## substrate-free ZrO2 film 6 cation layers thick, cut parallel to the (100) plane of the non-polar Pbcn crystal, indexed with a = 5.0 Å, b = 5.6 Å, c = 5.2 Å, 1 × (O → NH) per 29 Å² on each surface
one-shot HSE06 on r²SCAN+rVV10 orbitals and geometries results
remark: not checked against measurements
energy of the crystal that it was cut from relative to the bulk monoclinic (P21/c) phase: 108.6 meV per cation